Calculations on the reaction C(CH3)3* → H* + CH2C(CH3)2(g) (β-hydride elimination; the group's β H atom goes to a surface Ge atom that is two bonds from its site) at the two atoms of one dimer (Ge-C(CH3)3 and Ge-H) on Si(001) 2×1 surface with the first layer replaced by Ge, without co-adsorbates (in-plane supercell area 2.36 nm²) with rev-vdW-DF2//r²SCAN+rVV10 (remark: not checked against measurements; a spin crossing wasn't calculated; a state with two lone dangling bonds may have a lower, spin-polarized form) yield an activation energy of 1.78 eV, an Eb,rev referenced to the adsorbed products of 0.93 eV and an Ea,overall incl. desorption (largest energy increase from any state to a later one) of 1.94 eV. Calculations on the gas-phase reaction [ZnHMe]2 → 2 ZnHMe with ωB97M-V//PBE0-D3(BJ) (remark: not checked against measurements) yield a 298 K dissociation enthalpy of 32.2 kJ mol⁻¹, a Gibbs free energy of reaction at 298 K and 1 bar of -5 kJ mol⁻¹, a Gibbs free energy of reaction at 500 K and 1 bar of -35 kJ mol⁻¹ and a Gibbs free energy of reaction at 700 K and 1 bar of -65 kJ mol⁻¹. Calculations on an isolated B⁰–Ta⁰ atom pair (lowest-lying state found, measured from the free-atom dissociation limit) with scalar-relativistic MP2 (remark: not checked against measurements; lacks spin-orbit coupling, which matters here) yield an interatomic potential energy U(r) at r = 0.7 Å of 185.2 eV, an interatomic potential energy U(r) at r = 0.8 Å of 109.0 eV, an interatomic potential energy U(r) at r = 0.9 Å of 64.43 eV, an interatomic potential energy U(r) at r = 1 Å of 38.59 eV, an interatomic potential energy U(r) at r = 1.1 Å of 22.92 eV and an interatomic potential energy U(r) at r = 1.2 Å of 13.07 eV. With r²SCAN ΔSCF on HSE06 geometries, we obtain for a Ga atom (bonded to 3 N at 1.99 to 2.03 Å and 1 Al at 2.69 Å; 1.6 Å from the defect's centre; 0.7 Å into the GaN from the interface at the Ga face (0001) of GaN) at an O vacancy (charge 0; 0.8 Å into the amorphous Al2O3 from the interface at the Ga face (0001) of GaN) in a stack of GaN(0001)–Al2O3 interface structure (remark: atoms' shifts narrowly missed their lab check; one small model of the interface; the glass has partly ordered) a ΔEB(Ga 2p) with respect to the mean EB inside the GaN without the defect of -0.44 eV. With r²SCAN ΔSCF on r²SCAN+rVV10 geometries, we obtain for an N atom (bonded to 2 C and Sn, and to Ru of the surface; one of 2 alike) of intact adsorbed Sn(NMe2)4 on bare RuAl (110) substrate (adsorbate coverage of 1.00 per nm²) (remark: not checked against measurements; partly dissociated, with a bond stretched by over 18%; at best metastable, as a reacted form is lower) a vacuum-referenced N 1s binding-energy shift (using the adsorbate-free surface work function) relative to N bonded to 2 C and Sn in gaseous Sn(NMe2)4 of -0.86 eV, a N 1s initial-state CLS (vs. N bonded to 2 C and Sn in gas-phase TDMASn, adsorbate-free surface work function added) of 1.75 eV and a final-state (screening) part of the N 1s shift (relative to N bonded to 2 C and Sn in gaseous Sn(NMe2)4, after adding the adsorbate-free surface's work function) of -2.61 eV. Calculations on Ruddlesden-Popper-type Sr2TiO4 ((001)-oriented film under -2% biaxial strain, space group I4/mmm, axes of the ideal Ruddlesden-Popper cell with a ≤ b) with PBEsol on r²SCAN+rVV10 geometries (remark: this method missed its lab check) yield an ε∞ along a of 5.20, an ε∞ along b of 5.20 and an ε∞ along c of 4.79. With PBE0-D3(BJ)//ωB97X-D3(BJ), we obtain for the gas-phase dissociative ionization e⁻ + ZnEt2(AsH3) → ZnEt(AsH3)⁺ + C2H5 + 2 e⁻ (remark: not checked against measurements) a thermodynamic threshold energy at 0 K of 8.11 eV. With r²SCAN+rVV10//rev-vdW-DF2, we obtain for the reaction cod* → cyclo[CCH2CH2CHCHCH2CH2CH]* + H* on Ru(0001) (cod: 1,5-cyclooctadiene) (remark: not checked against measurements) a surface reaction energy ΔE, each adsorbate in its own cell of -0.47 eV. With PBE0-D3(BJ)//ωB97X-D3(BJ), we obtain for the gas-phase dissociative electron attachment e⁻ + EtCpH → EtCp + H⁻ (parent molecule: 1-ethylcyclopentadiene) (remark: not checked against measurements) a thermodynamic threshold energy at 0 K of 2.69 eV. With ωB97M-V//ωB97X-D3(BJ), we obtain for the gas-phase dissociation Nb(NtBu)(OH)2 → Nb(NtBu)(OH) + OH (remark: not checked against measurements; a ground state's spin is unsure) a D_0 of 5.38 eV. Calculations on an O atom (bonded to 2 In and 1 Ga; 3.73 Å from the defect) at interstitial H (charge -1; as a hydroxyl; nearest metals Ga at 2.5 Å, In at 2.6 Å, In at 2.8 Å, In at 2.9 Å and In at 3.0 Å) in a-InGaO (In:Ga = 1:1) with r2SCAN meta-GGA (remark: not checked against measurements; a learned potential made the glass; metals trap two of the electrons, and in HSE06 such forms are almost never as stable as charge +1; includes a lasting rearrangement of the glass; without the cell's charged background, about 0.2 eV higher per unit of positive charge; with the core hole its sign may differ) yield an initial-state O 1s core-level binding energy shift relative to the O average in the defect-free film of -0.27 eV and an initial-state O 1s core-level shift (CLS) from the same atom's binding energy in the pristine structure of -0.12 eV. With r²SCAN+rVV10, we obtain for the reaction O-TaCl4* + Si2H6 → O-TaHCl3* + SiH2(SiH3)Cl (ligand swap with a co-reactant; following O-H* + TaCl5 → O-TaCl4* + HCl; the grafted Ta is bonded to one O and one OH of the surface) on silanol-terminated SiO2(101) in the α-cristobalite structure, αOH = 4.9 OH/nm² (single silanols only) (in-plane supercell area 1.63 nm²) a difference in zero-point energy between the transition state and the adsorbed state of 0.00 eV, a zero-point vibrational energy (ZPVE) correction to the TS energy, relative to the separated reactants of 0.03 eV, a ZPE(adsorbed state before reaction) − ZPE(separated reactants) of 0.03 eV and a ΔZPE of reaction (separated reactants → separated products) of -0.01 eV. Calculations on the aqueous cleavage of the Ge-H bond of Ge(OH)3-H by F⁻ (3 further explicit waters, etchant at 1 mol/L, associative path) with r²SCAN-D4/SMD//B3LYP-D4 (remark: this method missed its lab check) yield a Gibbs free energy of the product complex relative to the separated reactants at 25 °C of -12.4 kJ mol⁻¹. With r2SCAN meta-GGA, we obtain for the undissociated 60° dislocation in AlSb in F-43m (Burgers vector 1/2⟨110⟩, line along ⟨110⟩, glide plane (111), core structure: glide set, with a 5/7 ring and a single period, dipole array with cores 21 Å apart) (remark: not checked against measurements) a min. bond angle (Al core) of 91 °, a max. bond angle, Al dislocation core of 141 °, a (ΔV/V_bulk)_min of the atomic Voronoi cells at the Al core of -6.7 % and a most positive relative deviation of an atom's Voronoi cell volume from its bulk value at the Al core of 13.6 %. Calculations on oxygen vacancy in amorphous In–Ga–Zn–O (In:Ga:Zn = 1:2:1) (EF = E_CBM, μ = ½E(O2)) with HISS (remark: a learned potential made the glass; not checked against measurements) yield a σEf at the most stable site, over samples, q = +2 of 0.31 eV and a σEf at the most stable site, over samples, q = 0 of 0.21 eV. Calculations on substitutional cobalt in Ir in Fm-3m with r2SCAN meta-GGA yield a q_Bader(Co) of 0.58 e, an atomic magnetic moment of cobalt of 2.00 μB, an Ω_rel of -2.4 Å^3 and a d_min(Co-Ir) of 2.70 angstrom.